* antipolar orthorhombic HfO₂ (Pbca) with 12.5 cat.% Al, 6.25 cat.% Ti and charge-compensating oxygen vacancies (3.12% of O sites), fully relaxed, single Hf₂₆Al₄Ti₂O₆₂ SQS: DFT (PBEsol) (remark: not checked against measurements; the polar phase is strongly distorted) energy above the polar orthorhombic phase (Pca2_1) 9.4 meV per formula unit
* antipolar orthorhombic (Pbca) ZrO2 with Ga on 6.25% of the cation sites and Ta on 6.25% of the cation sites, stress-free, one quasi-random Zr28Ga2Ta2O64 cell: HSE06 on r²SCAN+rVV10 geometries (remark: not checked against measurements) energy above the polar orthorhombic phase (Pca2_1) 14.0 meV per formula unit
* (Ca,Mo)-codoped HfO₂ in the non-polar Pbcn phase, with Ca on 6.25% and Mo on 6.25% of cation sites, fully relaxed, single Hf₂₈Ca₂Mo₂O₆₄ SQS: HSE06 on r²SCAN+rVV10 geometries (remark: not checked against measurements) energy above the polar orthorhombic phase (Pca2_1) -19.2 meV per formula unit
* antipolar orthorhombic Pbca HfO₂ with an aluminum cation fraction of 18.8% and a compensating oxygen-vacancy concentration of 4.69% of O sites, fully relaxed, single Hf₂₆Al₆O₆₁ SQS: DFT (LDA) (remark: not checked against measurements; the polar phase is strongly distorted) energy above the polar orthorhombic phase (Pca2_1) -11.1 meV per formula unit
* antipolar orthorhombic (Pbca) ZrO2 with Lu on 6.25% of the cation sites and Ta on 6.25% of the cation sites, stress-free, one quasi-random Zr28Lu2Ta2O64 cell: DFT (PBEsol) (remark: not checked against measurements) energy above the polar orthorhombic phase (Pca2_1) -11.7 meV per formula unit
* antipolar orthorhombic (Pbca) HfO2 with Al on 6.25% of the cation sites, Ce on 3.12% of the cation sites and compensating vacancies on 1.56% of the O sites, stress-free, one quasi-random Hf29Al2CeO63 cell: DFT (PBEsol) (remark: not checked against measurements) energy above the polar orthorhombic phase (Pca2_1) -9.0 meV per formula unit
* monoclinic (P21/c) Hf0.5Zr0.5O2 with Dy on 6.25% of the cation sites and compensating vacancies on 1.56% of the O sites, stress-free, one quasi-random Hf15Zr15Dy2O63 cell: DFT (r2SCAN) (remark: not checked against measurements) energy above the polar orthorhombic phase (Pca2_1) -45.5 meV per formula unit
* nitrogen-doped Hf₀.₅Zr₀.₅O₂, monoclinic P21/c polymorph, 9.38% anion-site substitution, 4.69% of O sites vacant as compensation, fully relaxed, single Hf₁₆Zr₁₆O₅₅N₆ SQS: DFT (PBEsol) (remark: not checked against measurements; a more distorted form of the stress-free polar phase is lower) energy above the polar orthorhombic phase (Pca2_1) -71.0 meV per formula unit
* antipolar orthorhombic ZrO₂ (Pbca) with 6.25 cat.% Al, 6.25 cat.% Gd and charge-compensating oxygen vacancies (3.12% of O sites), fully relaxed, single Zr₂₈Al₂Gd₂O₆₂ SQS: DFT (PBEsol) (remark: not checked against measurements; a more distorted form of the stress-free polar phase is lower) energy above the polar orthorhombic phase (Pca2_1) -20.0 meV per formula unit
* monoclinic (P21/c) HfO2 with La on 12.5% of the cation sites and Mo on 6.25% of the cation sites, stress-free, one quasi-random Hf26La4Mo2O64 cell: DFT (r2SCAN) (remark: not checked against measurements; the monoclinic phase is strongly distorted) energy above the polar orthorhombic phase (Pca2_1) -38.9 meV per formula unit
* tetragonal (P42/nmc) HfO2 with Al on 12.5% of the cation sites and compensating vacancies on 3.12% of the O sites, with the dopants filling adjacent cation planes in turn, normal to the polar phase's a axis, supercell of Hf₂₈Al₄O₆₂, σij = 0 for all components: DFT (PBEsol) (remark: the same calculation in r2SCAN+rVV10 missed its lab check; the tetragonal cell is distorted, and is tetragonal only on average) energy above the polar orthorhombic phase (Pca2_1) 7.2 meV per formula unit
* Y/F co-doped Hf₀.₅Zr₀.₅O₂ (antipolar o-phase, Pbca, 6.25% Y on cation sites, 3.12% F on anion sites), fully relaxed, single Hf₁₅Zr₁₅Y₂O₆₂F₂ SQS: DFT (LDA) (remark: not checked against measurements) energy above the polar orthorhombic phase (Pca2_1) -13.6 meV per formula unit